First-principles data

With DFT (PBEsol), we obtain for the P21/c monoclinic phase of ZrO2 with Ba dopants at 6.25% of cation sites and charge-neutralizing O vacancies at 3.12% of sites (epitaxially strained to the (111) plane of the polar phase at +2% biaxial strain, in its own lowest-energy orientation, single Zr30Ba2O62 SQS) (remark: not checked against measurements) a calculated E_gap (counting any defect levels) of 3.72 eV.

With transition-state theory on HSE06-D3(BJ)//r2SCAN+rVV10, we obtain for bis(ethylcyclopentadienyl)ruthenium adsorbed on a full inhibitor layer of dichlorodimethylsilane (bound by SiMe2Cl2 + H* → SiC2H6Cl* + HCl; 2.6 per nm²), less one molecule per cell, on a-Si3N4 surface bearing 4.3 NH2 groups and 4.3 NH groups per nm² (lateral cell area: 1.16 nm²) (remark: not checked against measurements; one patch of a glass that a learned potential made; the slab has a lower form; with estimated vibrations) a kB T² d ln k_des/dT for molecular desorption at 250 °C of 0.90 eV, a log10 of the rate coefficient for molecular desorption in s⁻¹ at 150 °C of 7.5, a log10 of the rate coefficient for molecular desorption in s⁻¹ at 250 °C of 9.6 and a log10 of the rate coefficient for molecular desorption in s⁻¹ at 350 °C of 11.0.

With rev-vdW-DF2//r2SCAN+rVV10, we obtain for MoCl5 adsorbed on a full inhibitor layer of aniline (bound by aniline → C6H6N* + H*; 4.5 per nm²), less one molecule per cell, on clean C54-TiSi2(001) surface (lateral cell area: 1.57 nm²) (remark: not checked against measurements; the slab has a lower form) a molecular ΔE_ads (negative for binding) of -1.98 eV.

Calculations on the reaction Hf(OtBu)4 → C16H35HfO4* + H* (by C-H scission; Hf(OtBu)4 = tetrakis(tert-butoxo)hafnium) at a full inhibitor layer of butanethiol (bound by BuSH → C4H9S* + ½ H2; 6.1 per nm²), less one molecule per cell, on Cu(111) (clean surface) (A = 1.48 nm², P = 10 Pa) with transition-state theory on rev-vdW-DF2//r2SCAN+rVV10 (remark: not checked against measurements; a surface atom is drawn up, over an unknown barrier; an unconfirmed saddle; assumes that the H is carried off; with estimated vibrations) yield a log₁₀ of the net reaction rate per surface site (s⁻¹) at 150 °C, side reactions ignored of -26.9, a log₁₀ of the net reaction rate per surface site (s⁻¹) at 250 °C, side reactions ignored of -22.8 and a log₁₀ of the net reaction rate per surface site (s⁻¹) at 350 °C, side reactions ignored of -20.0.

Calculations on one NH3 molecule in amorphous SiO2 of ordinary density, built by bond switching (at one cell's lowest site, centred 2.28 Å from the nearest atom of the undisturbed glass, closest contact N to Si 2.01 Å) with r2SCAN+rVV10 (remark: not checked against measurements; the glass is a bond-switching model) yield a dissolution energy (referenced to the free gas, negative if favorable) of -0.65 eV and a ZPE correction to the solution energy of 0.16 eV.

Calculations on As at the Al position (As_Al) in α-Al2O3 (R-3c, No. 167) (charge -3, spin 1/2, about C1 symmetry, nucleus: As with 2 O at 1.99 to 2.01 Å, part of the defect and with the most spin) with r2SCAN on HSE06 geometries (remark: this charge is never the stable one; the isotropic part lacks core polarization; in a test radical the isotropic part was over 25% off the all-electron value) yield a ⁷⁵As isotropic hyperfine coupling constant a_iso of -134 MHz and a ⁷⁵As anisotropic hyperfine constant b (A∥ = a + 2b) of 246 MHz.

Calculations on gaseous GaClI⁺ (singlet, cation of: chloroiodogallium) with ωB97X-D3(BJ) yield a zero-point energy correction of 0.063 eV.

With DLPNO-CCSD(T)/CBS//B3LYP-D4 plus ωB97M-V/SMD solvation, we obtain for the aqueous H2O + Si(OH)3(OB(OH)2) reaction that gives B(OH)3 + Si(OH)4 (undissociated species, c = 1 mol/L, pure H2O as implicit solvent only) (remark: checked against only a few measurements) a G(products) − G(reactants) at 25 °C of -9.6 kJ/mol.

With DFT (PBEsol), we obtain for perovskite SrTiO3 with 1 Ti replaced by Si in a supercell of 4 formula units (P4/m, cell relaxed at zero pressure, pseudocubic frame with a ≤ b ≤ c) (remark: not checked against measurements) a lattice parameter a of 3.824 angstrom, a unit cell parameter b of 3.824 angstrom, a lattice constant c of 3.846 angstrom, a volume per formula unit of 56.23 Å³ and a mean interoctahedral B–X–B bond angle of 175.2 °.

With optB88-vdW//rev-vdW-DF2, we obtain for CH3C(CH)N* + O* → CH3C(C)N* + OH* on Mo(321) (remark: the same calculation in rev-vdW-DF2 missed its lab check) a transition-state energy relative to the separately adsorbed reactants of 1.46 eV.

Calculations on Mn at a substitutional site (Mn_Ge) in Ge with HSE06 hybrid DFT (remark: a charge may not be stable; a further charge may be stable; this method missed its lab check) yield a minimum stable charge q_min of -2 e.

With scalar-relativistic Hartree-Fock, we obtain for an isolated pair of neutral As and Ir atoms (lowest electronic state found, head-on collision, by centre-of-mass energy) (remark: not checked against measurements; lacks spin-orbit coupling, which matters here) a r_min(E = 1 eV) of 1.978 angstrom, a r_min(E = 3 eV) of 1.836 angstrom, a r_min(E = 10 eV) of 1.622 angstrom, a r_min(E = 30 eV) of 1.407 angstrom, a r_min(E = 100 eV) of 1.153 angstrom and a r_min(E = 300 eV) of 0.914 angstrom.

With HSE06 on r2SCAN geometries, we obtain for an O atom (bonded to 1 In and 3 Zn; 2.88 Å from the defect) at interstitial H (charge -1; as H on metal; nearest metals Zn at 1.7 Å, Zn at 1.9 Å, Zn at 2.3 Å, Zn at 2.6 Å and Zn at 3.1 Å) in a-In-Zn-O (cation ratio In:Zn = 1:5) (remark: such values missed their lab check; a learned potential made the glass; usually not the lowest form at this charge) a NQCC C_Q for ¹⁷O of -2.92 MHz.

Calculations on heavily sulfur-doped InAs (F-43m, 1.1×10²¹ dopant atoms/cm³ on 6.25% of the arsenic sites) (regular array of uncharged dopant atoms, r2SCAN+rVV10-optimized cell of the undoped host, spin-orbit effects omitted) with r2SCAN meta-GGA (remark: not checked against measurements; the sampled k-points may miss some valleys) yield an EF − EC of 1.432 eV.

With r2SCAN-D4/SMD//B3LYP-D4, we obtain for CH3C(O)OOH + SiH(OH)2(SiH3) → CH3COOH + Si(OH)3(SiH3) (in water) (undissociated species, c = 1 mol/L, pure H2O as implicit solvent only) (remark: checked against only a few measurements) a G(products) − G(reactants) at 25 °C of -441.3 kJ/mol.

Calculations on CH3CHO on Si-terminated CoSi2(111) with optB88-vdW//rev-vdW-DF2 (remark: the same calculation in rev-vdW-DF2 missed its lab check on binding energies) yield a Gibbs free energy change on adsorption (harmonic) at 200 °C and 10 Pa of 0.31 eV, a Gibbs free energy change on adsorption (harmonic) at 300 °C and 10 Pa of 0.59 eV and a Gibbs free energy change on adsorption (harmonic) at 400 °C and 10 Pa of 0.87 eV.